First-principles data

At the PBEsol level, B33 ZrNi [Cmcm] (under an applied pressure of 10 GPa) shows a distance from Ni to its farthest first-shell neighbor of 2.682 Å and a ΔV/V of -5.768 %.
At the PBEsol level, Al3PAsSb [P3m1] shows an elastic tensor component C33 of 135.0 GPa, an elastic tensor component C44 of 31.44 GPa, a Poisson's ratio (Voigt–Reuss–Hill average) of 0.273, a Vickers hardness (empirical model) of 5.485 GPa, an aggregate compressional wave velocity V_P of 5.720 km/s and a v_t (polycrystal) of 3.199 km/s.
At the PBEsol level, NiAgCu2 [P2] shows a formation energy of 0.14 eV atom⁻¹.
At the PBEsol level, Cu3Sn [P63/mmc] (+3% uniaxial strain along [1-100], other dimensions held) shows a density of states within about 0.2 eV of the Fermi energy of 0.285 states/eV per atom and a σ_uniaxial (tensile > 0) of 4.226 GPa.
At the PBEsol level, Ge15C [Amm2] (remark: doubtful: it includes the strain energy of another functional's geometry) shows a formation energy of 0.15 eV atom⁻¹.
According to r²SCAN, L12 LaSn3 [Pm-3m] (+1.5% uniaxial strain along [001]) (remark: doubtful) has a density of states within about 0.2 eV of the Fermi energy of 0.568 states/eV per atom and a mean Fermi speed of 6.456 10⁵ m/s.
At the PBEsol level, ordered PtIn1.5Al0.5 [Cmmm] (-4.5% equibiaxial strain in (001)) shows a mean atomic volume of 19.5 Å^3/atom.
According to PBE+D3(BJ), β-tin nitride [P6_3/m] has a formation energy of 0.38 eV atom⁻¹.
According to r²SCAN, a two-dimensional (2D) nanosheet of lead sulfide (PbS) has an ionization potential (IP) of 4.64 eV.
According to Buckingham (force field), TiO2-II [Pbcn] (+1% uniaxial strain along [001], other dimensions held) has a strain energy E_s of 1.183 meV atom⁻¹ and a σ_uniaxial (tensile > 0) of 3.748 GPa.
According to SevenNet-0 (machine-learned potential), SrAgFeO3 [P2/m] has a frequency of the lowest Γ-point optical mode (negative values denote imaginary frequencies) of -143.6 1/cm.
According to PBE, Co3PtGeSi3 [R3] has a lattice parameter along the a axis of 6.463 Å, a cell length c of 8.094 Å, a density ρ of 8.995 g/cm³ and an average distance from each atom to its closest neighbor of 2.382 Å.
According to PBE+D3(BJ), AgLiS [Cmcm] (-1% equibiaxial strain in (010)) has a mean atomic volume of 17.4 Å^3/atom.
According to PBE, Fe5Co2MnNi2 [P4/mmm] (under an applied pressure of 6 GPa) has a net spin moment of 1.90 Bohr magnetons per atom.
At the MACE-MPA-0+D3(BJ) (machine-learned potential) level, Sn5S9Se [P3m1] shows a formation energy of -0.54 eV atom⁻¹.
According to PBEsol, MoP [P63/mmc] (+3% uniaxial strain along [1-100]) has a lattice parameter along the a axis of 3.271 Å, a cell length c of 12.64 Å, a density ρ of 7.335 g/cm³, an average distance from each atom to its closest neighbor of 2.440 Å, a minimum first-shell distance around P of 2.435 Å and a distance from P to its farthest first-shell neighbor of 2.466 Å. Experiment gives unstrained MoP (P-6m2) a density of 7.34 g/cm³.